- monoclinic ZrO2 (No. 14), N_O-Nb_Zr pair, charge +1, spin 1/2, on the O site with 3 Zr at a mean 2.09 Å, about C1 symmetry, nucleus: O with 3 Zr at 2.19 to 2.28 Å and 1 Nb at 2.23 Å, 2.85 Å from the atom with the most spin: r²SCAN on HSE06 geometries (remark: this charge is never the stable one) eQV_zz/h at the ¹⁷O nucleus -1.73 MHz, Voronoi spin population of the atom 0.025 electrons
- HfZrO4 (Pc), Mn on Hf's site, polar orthorhombic phase, Hf and Zr in alternate (001) planes, charge +1, spin 2, about C1 symmetry, nucleus: O with 1 Mn at 1.87 Å and 2 Zr at 2.07 to 2.22 Å, 1.87 Å from the atom with the most spin: r²SCAN on HSE06 geometries (remark: a state with opposed spins is lower; the ground state is unsure) eQV_zz/h at the ¹⁷O nucleus -4.54 MHz, Voronoi spin population of the atom 0.034 electrons
- monoclinic HfO2 (No. 14), Y_Hf-Y_Hf pair, charge -1, spin 1/2, about C1 symmetry, nucleus: O with 1 Hf at 2.09 Å and 2 Y at 2.26 to 2.33 Å, with the most spin: r²SCAN on HSE06 geometries (remark: a lower, rearranged state exists) eQV_zz/h at the ¹⁷O nucleus -12.9 MHz, Voronoi spin population of the atom 0.707 electrons
- alpha-Al2O3 (R-3c), F on O's site next to F on O's site, charge -1, spin 1/2, about C1 symmetry, nucleus: O with 4 Al at 1.80 to 2.06 Å, 2.97 Å from the atom with the most spin: DD-PBE0 on HSE06 geometries (remark: this charge is never the stable one; the sign means little, as η is near 1) eQV_zz/h at the ¹⁷O nucleus 2.34 MHz
- anatase (TiO2), N_O-N_O pair, charge -1, spin 1/2, about C1 symmetry, nucleus: O with 3 Ti at 1.92 to 2.00 Å, 2.53 Å from the atom with the most spin: r²SCAN on HSE06 geometries (remark: this charge is never the stable one) eQV_zz/h at the ¹⁷O nucleus -0.92 MHz, Voronoi spin population of the atom 0.015 electrons